Computed values

YbAu2In4 (P21/m, monoclinic) was studied in DFT (r2SCAN), where its Im ε_inter at ħω = 0.5 eV equals 94, its Im ε_inter at ħω = 0.75 eV equals 47, its Im ε_inter at ħω = 1 eV equals 37, its Im ε_inter at ħω = 1.25 eV equals 33, its Im ε_inter at ħω = 1.5 eV equals 35 and its Im ε_inter at ħω = 2 eV equals 29.
Sc2AuSn (I4/mmm) was studied in DFT (r2SCAN), where its Im ε_inter at ħω = 0.5 eV equals 40, its Im ε_inter at ħω = 0.75 eV equals 36, its Im ε_inter at ħω = 1 eV equals 22, its Im ε_inter at ħω = 1.25 eV equals 15, its Im ε_inter at ħω = 1.5 eV equals 11 and its Im ε_inter at ħω = 2 eV equals 9.1.
La3Ni7Pd2 (R-3m, rhombohedral) was studied in DFT (r2SCAN), where its Im ε_inter at ħω = 3 eV equals 16 and its Im ε_inter at ħω = 5 eV equals 7.6.
Sn4Te2SeS (P2/m, monoclinic) was studied in r²SCAN+rVV10, where its Im ε_inter at ħω = 3 eV equals 18 and its Im ε_inter at ħω = 5 eV equals 3.7.
MgRuAs (Pnma, orthorhombic) was studied in DFT (r2SCAN), where its Im ε_inter at ħω = 0.5 eV equals 19, its Im ε_inter at ħω = 0.75 eV equals 15, its Im ε_inter at ħω = 1 eV equals 16, its Im ε_inter at ħω = 1.25 eV equals 24, its Im ε_inter at ħω = 1.5 eV equals 20 and its Im ε_inter at ħω = 2 eV equals 16.
Within DFT (r2SCAN), TaRh3 (R-3m, rhombohedral) is found to have an Im ε_inter at ħω = 3 eV of 42 and an Im ε_inter at ħω = 5 eV of 11.
TiNbMo2 (Fm-3m, cubic) was studied in DFT (r2SCAN), where its Im ε_inter at ħω = 3 eV equals 20 and its Im ε_inter at ħω = 5 eV equals 16.
Within DFT (r2SCAN), HfFePt2 (P4/mmm) is found to have an Im ε_inter at ħω = 3 eV of 21 and an Im ε_inter at ħω = 5 eV of 10.
Ba4Pt3Cu (Pmm2) was studied in DFT (r2SCAN), where its Im ε_inter at ħω = 0.5 eV equals 11, its Im ε_inter at ħω = 0.75 eV equals 8.7, its Im ε_inter at ħω = 1 eV equals 13, its Im ε_inter at ħω = 1.25 eV equals 15, its Im ε_inter at ħω = 1.5 eV equals 17 and its Im ε_inter at ħω = 2 eV equals 11.
WPt12Cu3 (P4/mmm, tetragonal) was studied in DFT (r2SCAN), where its Im ε_inter at ħω = 3 eV equals 17 and its Im ε_inter at ħω = 5 eV equals 5.8.
Within DFT (r2SCAN), Sr3Ir4Ge4 (Immm) is found to have an Im ε_inter at ħω = 0.5 eV of 53, an Im ε_inter at ħω = 0.75 eV of 39, an Im ε_inter at ħω = 1 eV of 26, an Im ε_inter at ħω = 1.25 eV of 22, an Im ε_inter at ħω = 1.5 eV of 21 and an Im ε_inter at ħω = 2 eV of 18.
Ca5Cu2Ag (I4/mcm, tetragonal) was studied in DFT (r2SCAN), where its Im ε_inter at ħω = 3 eV equals 3.2 and its Im ε_inter at ħω = 5 eV equals 3.0.
Within DFT (r2SCAN), Y5TaN6 (C2/m, monoclinic) is found to have an Im ε_inter at ħω = 0.5 eV of 27, an Im ε_inter at ħω = 0.75 eV of 9.0, an Im ε_inter at ħω = 1 eV of 3.7, an Im ε_inter at ħω = 1.25 eV of 2.0, an Im ε_inter at ħω = 1.5 eV of 1.3 and an Im ε_inter at ħω = 2 eV of 0.81.
Au2InSnBi (C2/m, monoclinic) was studied in r²SCAN+rVV10, where its Im ε_inter at ħω = 0.5 eV equals 108, its Im ε_inter at ħω = 0.75 eV equals 67, its Im ε_inter at ħω = 1 eV equals 49, its Im ε_inter at ħω = 1.25 eV equals 41, its Im ε_inter at ħω = 1.5 eV equals 36 and its Im ε_inter at ħω = 2 eV equals 24.
YbHfRh2 (P4/mmm, tetragonal) was studied in DFT (r2SCAN), where its Im ε_inter at ħω = 3 eV equals 9.0 and its Im ε_inter at ħω = 5 eV equals 11.
Within DFT (r2SCAN), Pd5PtIn6 (Cmmm, orthorhombic) is found to have an Im ε_inter at ħω = 0.5 eV of 24, an Im ε_inter at ħω = 0.75 eV of 6.5, an Im ε_inter at ħω = 1 eV of 3.2, an Im ε_inter at ħω = 1.25 eV of 2.7, an Im ε_inter at ħω = 1.5 eV of 3.0 and an Im ε_inter at ħω = 2 eV of 6.3.
Within DFT (r2SCAN), Sr2PdGe3 (Fmmm, orthorhombic) is found to have an Im ε_inter at ħω = 0.5 eV of 41, an Im ε_inter at ħω = 0.75 eV of 23, an Im ε_inter at ħω = 1 eV of 12, an Im ε_inter at ħω = 1.25 eV of 9.2, an Im ε_inter at ħω = 1.5 eV of 9.6 and an Im ε_inter at ħω = 2 eV of 12.
Within DFT (r2SCAN), Pd7CuAg4 (P-3m1, trigonal) is found to have an Im ε_inter at ħω = 0.5 eV of 52, an Im ε_inter at ħω = 0.75 eV of 40, an Im ε_inter at ħω = 1 eV of 30, an Im ε_inter at ħω = 1.25 eV of 25, an Im ε_inter at ħω = 1.5 eV of 21 and an Im ε_inter at ħω = 2 eV of 15.
TiNi4Pt3 (I4/mmm) was studied in DFT (r2SCAN), where its Im ε_inter at ħω = 3 eV equals 17 and its Im ε_inter at ħω = 5 eV equals 5.7.
Ta2RhPt (I4/mmm, tetragonal) was studied in DFT (r2SCAN), where its Im ε_inter at ħω = 0.5 eV equals 21, its Im ε_inter at ħω = 0.75 eV equals 14, its Im ε_inter at ħω = 1 eV equals 19, its Im ε_inter at ħω = 1.25 eV equals 21, its Im ε_inter at ħω = 1.5 eV equals 22 and its Im ε_inter at ħω = 2 eV equals 31.
AuBe5-type ZrNi5 (F-43m, cubic) was studied in DFT (r2SCAN), where its Im ε_inter at ħω = 0.5 eV equals 89, its Im ε_inter at ħω = 0.75 eV equals 82, its Im ε_inter at ħω = 1 eV equals 61, its Im ε_inter at ħω = 1.25 eV equals 48, its Im ε_inter at ħω = 1.5 eV equals 39 and its Im ε_inter at ħω = 2 eV equals 23.
Within DFT (r2SCAN), ordered Hf1.5Zr0.5Al (Fmm2, orthorhombic) is found to have an Im ε_inter at ħω = 3 eV of 12 and an Im ε_inter at ħω = 5 eV of 7.7.
Fe4Ni3Si (Immm, orthorhombic) was studied in DFT (r2SCAN), where its Im ε_inter at ħω = 0.5 eV equals 70, its Im ε_inter at ħω = 0.75 eV equals 40, its Im ε_inter at ħω = 1 eV equals 29, its Im ε_inter at ħω = 1.25 eV equals 30, its Im ε_inter at ħω = 1.5 eV equals 26 and its Im ε_inter at ħω = 2 eV equals 22.
CuNbSe2 (P21/m, monoclinic) was studied in DFT (r2SCAN), where its Im ε_inter at ħω = 0.5 eV equals 19, its Im ε_inter at ħω = 0.75 eV equals 9.7, its Im ε_inter at ħω = 1 eV equals 5.5, its Im ε_inter at ħω = 1.25 eV equals 6.0, its Im ε_inter at ħω = 1.5 eV equals 6.6 and its Im ε_inter at ħω = 2 eV equals 6.8.